First-principles data

We ran PBEsol on ScAuAg2 (I4/mmm) and found that its lowest q = 0 optical phonon frequency ν<sub>opt</sub> (minus sign if imaginary) is 98.78 cm-1, its ab-plane electron-phonon resistivity at 300 K is 10.49 μΩ·cm, its phonon resistivity ρ<sub>ph</sub> parallel to c at T = 300 K is 25.23 μΩ·cm, its λ is 0.199 and its electron MFP at 300 K is 13.32 nm.
When L12 AgCu3 (Pm-3m) (on the lattice of PdCu3) is calculated with r2SCAN, the lowest q = 0 optical phonon frequency ν<sub>opt</sub> (minus sign if imaginary) is 140.6 cm-1.
We ran PET-MAD-S 1.6 (machine-learned potential) on Ag<sub>2</sub>Zn<sub>3</sub> (P-3m1, #164) and found that its lowest q = 0 optical phonon frequency ν<sub>opt</sub> (minus sign if imaginary) is 53.22 cm-1.
We ran MACE-MPA-0 (machine-learned potential) on Li5Se (P-62m) and found that its lowest q = 0 optical phonon frequency ν<sub>opt</sub> (minus sign if imaginary) is -43.27 cm-1.
When Ca<sub>2</sub>Rh<sub>3</sub>Pd (R-3m, #166) is calculated with PBEsol, the lowest q = 0 optical phonon frequency ν<sub>opt</sub> (minus sign if imaginary) is 88.98 cm-1.
When Mg<sub>2</sub>GaPN<sub>4</sub> (Pmn2<sub>1</sub>, #31) (under biaxial strain of -0.8% in the (001) plane) is calculated with r2SCAN, the lowest q = 0 optical phonon frequency ν<sub>opt</sub> (minus sign if imaginary) is 156.6 cm-1, the mean clamped-ion dielectric constant is 4.336 and the static refractive index n(0) averaged over directions is 2.082.
We ran r2SCAN on NbSiP (P4/nmm) (+3% shear strain between [001] and [110]) and found that its lowest q = 0 optical phonon frequency ν<sub>opt</sub> (minus sign if imaginary) is 123.2 cm-1.
We ran r2SCAN on LaIr<sub>5</sub>Al<sub>2</sub> (I4/mmm, #139) and found that its lowest q = 0 optical phonon frequency ν<sub>opt</sub> (minus sign if imaginary) is 64.61 cm-1.